{"formula": "Na2PdP2O7", "sg": "C2/c", "case": "electron carriers", "xc": "r²SCAN + SOC", "remark": "The electrons are so heavy that they may hop rather than move in bands, which the calculation assumes", "thermoelectric power (TEP) at 600 K with doping of 1e+18 per cubic centimetre [uV/K]": -757, "thermoelectric power (TEP) at 600 K with doping of 1e+19 per cubic centimetre [uV/K]": -558, "thermoelectric power (TEP) at 600 K with doping of 1e+20 per cubic centimetre [uV/K]": -359, "thermoelectric power (TEP) at 600 K with doping of 1e+21 per cubic centimetre [uV/K]": -154}
{"formula": "SiAsS3", "sg": "C2/m", "case": "holes", "xc": "r²SCAN + SOC", "thermoelectric power (TEP) at 600 K with doping of 1e+18 per cubic centimetre [uV/K]": 697, "thermoelectric power (TEP) at 600 K with doping of 1e+19 per cubic centimetre [uV/K]": 499, "thermoelectric power (TEP) at 600 K with doping of 1e+20 per cubic centimetre [uV/K]": 302, "thermoelectric power (TEP) at 600 K with doping of 1e+21 per cubic centimetre [uV/K]": 115}
{"formula": "PbC10N2H8Br2", "sg": "C2/m", "case": "electron carriers", "xc": "r²SCAN + SOC", "thermoelectric power (TEP) at 600 K with doping of 1e+18 per cubic centimetre [uV/K]": -690, "thermoelectric power (TEP) at 600 K with doping of 1e+19 per cubic centimetre [uV/K]": -492, "thermoelectric power (TEP) at 600 K with doping of 1e+20 per cubic centimetre [uV/K]": -294, "thermoelectric power (TEP) at 600 K with doping of 1e+21 per cubic centimetre [uV/K]": -95}
{"formula": "Ba3Al4O9", "sg": "P-1", "case": "electrons", "xc": "HSE06 + SOC", "thermoelectric power (TEP) at 600 K with doping of 1e+18 per cubic centimetre [uV/K]": -479, "thermoelectric power (TEP) at 600 K with doping of 1e+19 per cubic centimetre [uV/K]": -284, "thermoelectric power (TEP) at 600 K with doping of 1e+20 per cubic centimetre [uV/K]": -113}
{"formula": "Na3AlF6", "sg": "Immm", "case": "electrons", "xc": "r²SCAN + SOC", "thermoelectric power (TEP) at 600 K with doping of 1e+18 per cubic centimetre [uV/K]": -516, "thermoelectric power (TEP) at 600 K with doping of 1e+19 per cubic centimetre [uV/K]": -319, "thermoelectric power (TEP) at 600 K with doping of 1e+20 per cubic centimetre [uV/K]": -140}
{"formula": "Ta2O5", "sg": "Pmma", "case": "electron carriers", "xc": "HSE06 + SOC", "thermoelectric power (TEP) at 600 K with doping of 1e+18 per cubic centimetre [uV/K]": -562, "thermoelectric power (TEP) at 600 K with doping of 1e+19 per cubic centimetre [uV/K]": -365, "thermoelectric power (TEP) at 600 K with doping of 1e+20 per cubic centimetre [uV/K]": -182, "thermoelectric power (TEP) at 600 K with doping of 1e+21 per cubic centimetre [uV/K]": -81}
{"formula": "Cu4TiSe4", "sg": "I-42m", "case": "mobile holes (h⁺)", "xc": "HSE06 + SOC", "thermoelectric power (TEP) at 600 K with doping of 1e+18 per cubic centimetre [uV/K]": 720, "thermoelectric power (TEP) at 600 K with doping of 1e+19 per cubic centimetre [uV/K]": 522, "thermoelectric power (TEP) at 600 K with doping of 1e+20 per cubic centimetre [uV/K]": 331, "thermoelectric power (TEP) at 600 K with doping of 1e+21 per cubic centimetre [uV/K]": 169}
{"formula": "Sb16Se21S3", "sg": "P-1", "case": "electron carriers", "xc": "r²SCAN + SOC", "remark": "The undoped crystal's own electrons and holes change the coefficient by 10 μV/K or more up to 10¹⁸ per cm³ at 900 K, and the second set's often at heavier doping and lower temperature too. Those values hang on the gap, and on giving electrons and holes the same relaxation time. r2SCAN usually makes a gap too narrow", "thermoelectric power (TEP) at 600 K with doping of 1e+18 per cubic centimetre [uV/K]": -587, "thermoelectric power (TEP) at 600 K with doping of 1e+19 per cubic centimetre [uV/K]": -389, "thermoelectric power (TEP) at 600 K with doping of 1e+20 per cubic centimetre [uV/K]": -197, "thermoelectric power (TEP) at 600 K with doping of 1e+21 per cubic centimetre [uV/K]": -35}
{"formula": "CaIr2P2", "sg": "P3221", "case": "electrons", "xc": "HSE06 + SOC", "thermoelectric power (TEP) at 600 K with doping of 1e+18 per cubic centimetre [uV/K]": -308, "thermoelectric power (TEP) at 600 K with doping of 1e+19 per cubic centimetre [uV/K]": -480, "thermoelectric power (TEP) at 600 K with doping of 1e+20 per cubic centimetre [uV/K]": -298, "thermoelectric power (TEP) at 600 K with doping of 1e+21 per cubic centimetre [uV/K]": -126}
{"formula": "Mg3TeSe2", "sg": "Cc", "case": "mobile holes (h⁺)", "xc": "r²SCAN + SOC", "thermoelectric power (TEP) at 600 K with doping of 1e+18 per cubic centimetre [uV/K]": 694, "thermoelectric power (TEP) at 600 K with doping of 1e+19 per cubic centimetre [uV/K]": 496, "thermoelectric power (TEP) at 600 K with doping of 1e+20 per cubic centimetre [uV/K]": 301, "thermoelectric power (TEP) at 600 K with doping of 1e+21 per cubic centimetre [uV/K]": 121}
{"formula": "skutterudite ThOs4As12", "case": "electron carriers", "xc": "r²SCAN + SOC", "remark": "The undoped crystal's own electrons and holes change the coefficient by 10 μV/K or more up to 10¹⁹ per cm³ at 600 K and up to 10²⁰ at 900 K, and the second set's often at heavier doping and lower temperature too. Those values, of which some even have their sign reversed, hang on the gap, and on giving electrons and holes the same relaxation time. r2SCAN usually makes a gap too narrow. HSE06 gives these bands a gap of 0.65 eV", "thermoelectric power (TEP) at 600 K with doping of 1e+18 per cubic centimetre [uV/K]": -45, "thermoelectric power (TEP) at 600 K with doping of 1e+19 per cubic centimetre [uV/K]": -523, "thermoelectric power (TEP) at 600 K with doping of 1e+20 per cubic centimetre [uV/K]": -351, "thermoelectric power (TEP) at 600 K with doping of 1e+21 per cubic centimetre [uV/K]": -162}
{"formula": "SrCaSb", "sg": "I4/mmm", "case": "mobile holes (h⁺)", "xc": "r²SCAN + SOC", "remark": "The undoped crystal's own electrons and holes change the coefficient by 10 μV/K or more up to 10¹⁸ per cm³ at 300 K, up to 10²⁰ at 600 K and up to 10²¹ at 900 K, and the second set's often at heavier doping and lower temperature too. Those values, of which some even have their sign reversed, hang on the gap, and on giving electrons and holes the same relaxation time. r2SCAN usually makes a gap too narrow. HSE06 gives these bands a gap of 0.59 eV", "thermoelectric power (TEP) at 600 K with doping of 1e+18 per cubic centimetre [uV/K]": -225, "thermoelectric power (TEP) at 600 K with doping of 1e+19 per cubic centimetre [uV/K]": -138, "thermoelectric power (TEP) at 600 K with doping of 1e+20 per cubic centimetre [uV/K]": 258, "thermoelectric power (TEP) at 600 K with doping of 1e+21 per cubic centimetre [uV/K]": 118}
{"formula": "ZnNi(CN)4", "sg": "P42/mcm", "case": "electron carriers", "xc": "r²SCAN + SOC", "thermoelectric power (TEP) at 600 K with doping of 1e+18 per cubic centimetre [uV/K]": -742, "thermoelectric power (TEP) at 600 K with doping of 1e+19 per cubic centimetre [uV/K]": -544, "thermoelectric power (TEP) at 600 K with doping of 1e+20 per cubic centimetre [uV/K]": -347, "thermoelectric power (TEP) at 600 K with doping of 1e+21 per cubic centimetre [uV/K]": -155}
{"formula": "Ba3Zr2TiO9", "sg": "P-3m1", "case": "mobile holes (h⁺)", "xc": "r²SCAN + SOC", "thermoelectric power (TEP) at 600 K with doping of 1e+18 per cubic centimetre [uV/K]": 811, "thermoelectric power (TEP) at 600 K with doping of 1e+19 per cubic centimetre [uV/K]": 613, "thermoelectric power (TEP) at 600 K with doping of 1e+20 per cubic centimetre [uV/K]": 415, "thermoelectric power (TEP) at 600 K with doping of 1e+21 per cubic centimetre [uV/K]": 218}
{"formula": "CaMgO2", "sg": "Pnma", "case": "electron carriers", "xc": "r²SCAN + SOC", "thermoelectric power (TEP) at 600 K with doping of 1e+18 per cubic centimetre [uV/K]": -490, "thermoelectric power (TEP) at 600 K with doping of 1e+19 per cubic centimetre [uV/K]": -296, "thermoelectric power (TEP) at 600 K with doping of 1e+20 per cubic centimetre [uV/K]": -136, "thermoelectric power (TEP) at 600 K with doping of 1e+21 per cubic centimetre [uV/K]": -55}
{"formula": "RuSi2", "sg": "Cmce", "case": "mobile holes (h⁺)", "xc": "HSE06 + SOC", "thermoelectric power (TEP) at 600 K with doping of 1e+18 per cubic centimetre [uV/K]": 379, "thermoelectric power (TEP) at 600 K with doping of 1e+19 per cubic centimetre [uV/K]": 195, "thermoelectric power (TEP) at 600 K with doping of 1e+20 per cubic centimetre [uV/K]": 105, "thermoelectric power (TEP) at 600 K with doping of 1e+21 per cubic centimetre [uV/K]": 82}
{"formula": "BaSrAg2Se2F2", "sg": "P4mm", "case": "mobile holes (h⁺)", "xc": "r²SCAN + SOC", "thermoelectric power (TEP) at 600 K with doping of 1e+18 per cubic centimetre [uV/K]": 640, "thermoelectric power (TEP) at 600 K with doping of 1e+19 per cubic centimetre [uV/K]": 442, "thermoelectric power (TEP) at 600 K with doping of 1e+20 per cubic centimetre [uV/K]": 252, "thermoelectric power (TEP) at 600 K with doping of 1e+21 per cubic centimetre [uV/K]": 102}
{"formula": "Ag3SbO4", "sg": "P4122", "case": "mobile holes (h⁺)", "xc": "r²SCAN + SOC", "remark": "The undoped crystal's own electrons and holes change the coefficient by 10 μV/K or more up to 10¹⁹ per cm³ at 300 K, up to 10²⁰ at 600 K and up to 10²¹ at 900 K, and the second set's often at heavier doping and lower temperature too. Those values, of which some even have their sign reversed, hang on the gap, and on giving electrons and holes the same relaxation time. r2SCAN usually makes a gap too narrow. HSE06 gives these bands a gap of 1.04 eV", "thermoelectric power (TEP) at 600 K with doping of 1e+18 per cubic centimetre [uV/K]": -190, "thermoelectric power (TEP) at 600 K with doping of 1e+19 per cubic centimetre [uV/K]": -147, "thermoelectric power (TEP) at 600 K with doping of 1e+20 per cubic centimetre [uV/K]": 259, "thermoelectric power (TEP) at 600 K with doping of 1e+21 per cubic centimetre [uV/K]": 164}
{"formula": "CuRhS2", "sg": "R-3m", "case": "mobile holes (h⁺)", "xc": "r²SCAN + SOC", "remark": "The undoped crystal's own electrons and holes change the coefficient by 10 μV/K or more up to 10¹⁸ per cm³ at 600 K and up to 10¹⁹ at 900 K, and the second set's often at heavier doping and lower temperature too. Those values, of which some even have their sign reversed, hang on the gap, and on giving electrons and holes the same relaxation time. r2SCAN usually makes a gap too narrow. HSE06 gives these bands a gap of 1.65 eV", "thermoelectric power (TEP) at 600 K with doping of 1e+18 per cubic centimetre [uV/K]": 748, "thermoelectric power (TEP) at 600 K with doping of 1e+19 per cubic centimetre [uV/K]": 573, "thermoelectric power (TEP) at 600 K with doping of 1e+20 per cubic centimetre [uV/K]": 375, "thermoelectric power (TEP) at 600 K with doping of 1e+21 per cubic centimetre [uV/K]": 179}
{"formula": "Ba2Sr(AsO4)2", "sg": "R-3m", "case": "electron carriers", "xc": "r²SCAN + SOC", "thermoelectric power (TEP) at 600 K with doping of 1e+18 per cubic centimetre [uV/K]": -476, "thermoelectric power (TEP) at 600 K with doping of 1e+19 per cubic centimetre [uV/K]": -281, "thermoelectric power (TEP) at 600 K with doping of 1e+20 per cubic centimetre [uV/K]": -112}
{"formula": "MgB2C2", "sg": "Cmce", "case": "electrons", "xc": "r²SCAN + SOC", "remark": "The undoped crystal's own electrons and holes change the coefficient by 10 μV/K or more up to 10¹⁸ per cm³ at 900 K, and the second set's often at heavier doping and lower temperature too. Those values hang on the gap, and on giving electrons and holes the same relaxation time. r2SCAN usually makes a gap too narrow. HSE06 gives these bands a gap of 1.85 eV", "thermoelectric power (TEP) at 600 K with doping of 1e+18 per cubic centimetre [uV/K]": -664, "thermoelectric power (TEP) at 600 K with doping of 1e+19 per cubic centimetre [uV/K]": -467, "thermoelectric power (TEP) at 600 K with doping of 1e+20 per cubic centimetre [uV/K]": -277, "thermoelectric power (TEP) at 600 K with doping of 1e+21 per cubic centimetre [uV/K]": -129}
{"formula": "BaIn", "sg": "Cmcm", "case": "electron carriers", "xc": "HSE06 + SOC", "thermoelectric power (TEP) at 600 K with doping of 1e+18 per cubic centimetre [uV/K]": -2, "thermoelectric power (TEP) at 600 K with doping of 1e+19 per cubic centimetre [uV/K]": -2, "thermoelectric power (TEP) at 600 K with doping of 1e+20 per cubic centimetre [uV/K]": -4, "thermoelectric power (TEP) at 600 K with doping of 1e+21 per cubic centimetre [uV/K]": -24}
{"formula": "SnTa2O6", "sg": "C2/c", "case": "holes", "xc": "r²SCAN + SOC", "thermoelectric power (TEP) at 600 K with doping of 1e+18 per cubic centimetre [uV/K]": 649, "thermoelectric power (TEP) at 600 K with doping of 1e+19 per cubic centimetre [uV/K]": 451, "thermoelectric power (TEP) at 600 K with doping of 1e+20 per cubic centimetre [uV/K]": 255, "thermoelectric power (TEP) at 600 K with doping of 1e+21 per cubic centimetre [uV/K]": 83}
{"formula": "BiScO3", "sg": "R3c", "case": "electrons", "xc": "r²SCAN + SOC", "thermoelectric power (TEP) at 600 K with doping of 1e+18 per cubic centimetre [uV/K]": -648, "thermoelectric power (TEP) at 600 K with doping of 1e+19 per cubic centimetre [uV/K]": -450, "thermoelectric power (TEP) at 600 K with doping of 1e+20 per cubic centimetre [uV/K]": -257, "thermoelectric power (TEP) at 600 K with doping of 1e+21 per cubic centimetre [uV/K]": -93}
{"formula": "CuInTe2", "sg": "I-42d", "case": "electrons", "xc": "r²SCAN + SOC", "remark": "The undoped crystal's own electrons and holes change the coefficient by 10 μV/K or more up to 10¹⁸ per cm³ at 600 K and up to 10¹⁹ at 900 K, and the second set's often at heavier doping and lower temperature too. Those values hang on the gap, and on giving electrons and holes the same relaxation time. r2SCAN usually makes a gap too narrow. HSE06 gives these bands a gap of 0.80 eV", "thermoelectric power (TEP) at 600 K with doping of 1e+18 per cubic centimetre [uV/K]": -220, "thermoelectric power (TEP) at 600 K with doping of 1e+19 per cubic centimetre [uV/K]": -126, "thermoelectric power (TEP) at 600 K with doping of 1e+20 per cubic centimetre [uV/K]": -123}
{"formula": "Sr8CaP6", "sg": "R-3", "case": "electron carriers", "xc": "r²SCAN + SOC", "remark": "The undoped crystal's own electrons and holes change the coefficient by 10 μV/K or more up to 10¹⁸ per cm³ at 900 K, and the second set's often at heavier doping and lower temperature too. Those values hang on the gap, and on giving electrons and holes the same relaxation time. r2SCAN usually makes a gap too narrow. HSE06 gives these bands a gap of 1.23 eV", "thermoelectric power (TEP) at 600 K with doping of 1e+18 per cubic centimetre [uV/K]": -544, "thermoelectric power (TEP) at 600 K with doping of 1e+19 per cubic centimetre [uV/K]": -347, "thermoelectric power (TEP) at 600 K with doping of 1e+20 per cubic centimetre [uV/K]": -164, "thermoelectric power (TEP) at 600 K with doping of 1e+21 per cubic centimetre [uV/K]": -49}
{"formula": "CdIn2SnAs4", "sg": "I-42m", "case": "electron carriers", "xc": "r²SCAN + SOC", "remark": "The undoped crystal's own electrons and holes change the coefficient by 10 μV/K or more up to 10¹⁸ per cm³ at 600 K and up to 10¹⁸ at 900 K, and the second set's often at heavier doping and lower temperature too. Those values hang on the gap, and on giving electrons and holes the same relaxation time. r2SCAN usually makes a gap too narrow. HSE06 gives these bands a gap of 0.30 eV", "thermoelectric power (TEP) at 600 K with doping of 1e+18 per cubic centimetre [uV/K]": -83, "thermoelectric power (TEP) at 600 K with doping of 1e+19 per cubic centimetre [uV/K]": -66}
{"formula": "Ag2GeSe2S", "sg": "Cmc21", "case": "holes", "xc": "r²SCAN + SOC", "remark": "The undoped crystal's own electrons and holes change the coefficient by 10 μV/K or more up to 10¹⁸ per cm³ at 600 K and up to 10¹⁹ at 900 K, and the second set's often at heavier doping and lower temperature too. Those values, of which some even have their sign reversed, hang on the gap, and on giving electrons and holes the same relaxation time. r2SCAN usually makes a gap too narrow. HSE06 gives these bands a gap of 1.05 eV", "thermoelectric power (TEP) at 600 K with doping of 1e+18 per cubic centimetre [uV/K]": 368, "thermoelectric power (TEP) at 600 K with doping of 1e+19 per cubic centimetre [uV/K]": 414, "thermoelectric power (TEP) at 600 K with doping of 1e+20 per cubic centimetre [uV/K]": 226, "thermoelectric power (TEP) at 600 K with doping of 1e+21 per cubic centimetre [uV/K]": 103}
{"formula": "MgP2", "sg": "P43212", "case": "electron carriers", "xc": "r²SCAN + SOC", "thermoelectric power (TEP) at 600 K with doping of 1e+18 per cubic centimetre [uV/K]": -604, "thermoelectric power (TEP) at 600 K with doping of 1e+19 per cubic centimetre [uV/K]": -406, "thermoelectric power (TEP) at 600 K with doping of 1e+20 per cubic centimetre [uV/K]": -213, "thermoelectric power (TEP) at 600 K with doping of 1e+21 per cubic centimetre [uV/K]": -72}
{"formula": "Ag2AlBS4", "sg": "I-4", "case": "holes", "xc": "r²SCAN + SOC", "thermoelectric power (TEP) at 600 K with doping of 1e+18 per cubic centimetre [uV/K]": 741, "thermoelectric power (TEP) at 600 K with doping of 1e+19 per cubic centimetre [uV/K]": 543, "thermoelectric power (TEP) at 600 K with doping of 1e+20 per cubic centimetre [uV/K]": 348, "thermoelectric power (TEP) at 600 K with doping of 1e+21 per cubic centimetre [uV/K]": 169}
{"formula": "Bi2Ge3S6", "sg": "C2/m", "case": "electron carriers", "xc": "HSE06 + SOC", "thermoelectric power (TEP) at 600 K with doping of 1e+18 per cubic centimetre [uV/K]": -321, "thermoelectric power (TEP) at 600 K with doping of 1e+19 per cubic centimetre [uV/K]": -238, "thermoelectric power (TEP) at 600 K with doping of 1e+20 per cubic centimetre [uV/K]": -91, "thermoelectric power (TEP) at 600 K with doping of 1e+21 per cubic centimetre [uV/K]": -63}
{"formula": "La3ONSe2", "sg": "C2/m", "case": "mobile holes (h⁺)", "xc": "r²SCAN + SOC", "thermoelectric power (TEP) at 600 K with doping of 1e+18 per cubic centimetre [uV/K]": 718, "thermoelectric power (TEP) at 600 K with doping of 1e+19 per cubic centimetre [uV/K]": 520, "thermoelectric power (TEP) at 600 K with doping of 1e+20 per cubic centimetre [uV/K]": 323, "thermoelectric power (TEP) at 600 K with doping of 1e+21 per cubic centimetre [uV/K]": 137}